Calculated properties

| crystal | space group | method | result |
|---|---|---|---|
| V7Ru5 | Cmmm | r2SCAN | magnetisation 0.15 T; spin polarisation at Fermi level 64 % |
| Ti5Sb3Se | P6_3/mcm | r2SCAN | magnetisation 0.025 T; spin polarisation at Fermi level -10 % |
| VNi6Rh2 | C2/m | r2SCAN | magnetisation 0.42 T; spin polarisation at Fermi level -48 % |
| Mn3W(PO4)6 | R3 | r²SCAN+U | magnetisation 0.084 T |
| La3GdN4 | P1 | r2SCAN | magnetisation 0.57 T |
| ZrNiSiP | P4/nmm | r2SCAN | magnetisation 0.065 T; spin polarisation at Fermi level -69 % |
| Zr5B2Te | I4/mcm | r2SCAN | magnetisation 0.051 T; spin polarisation at Fermi level -11 % |
| V6FeIr | Amm2 | r2SCAN | magnetisation 0.077 T; spin polarisation at Fermi level 23 % |